DFT results

Crystal  Case  Functional  Remark  Length of each of the 3 shortest Mn–Si contacts, counting neighbors of Mn and of its unrelaxed position [angstrom]  Mn–Si bond-stretching force constant k (3 closest Si among the neighbours of Mn and of its original site) [eV/Å²]  Length of each of the 3 shortest Mn–C contacts, counting neighbors of Mn and of its unrelaxed position [angstrom]  Mn–C bond-stretching force constant k (3 closest C among the neighbours of Mn and of its original site) [eV/Å²]  d(Mn–Si) for the 4th closest Si atom among the neighbours of Mn and of its initial site [angstrom]  Longitudinal spring constant between manganese and its 4th nearest silicon atom among the neighbors of its relaxed and initial positions [eV/Å²]
zinc-blende SiC  Mn-on-C substitution, charge state +1, 2 unpaired electrons, off-site Mn resembling a vacancy-interstitial pair  DFT-PBEsol  from a small supercell, whose images affect the defect strongly  2.15  13.2  2.21  3.6  2.87  -1.9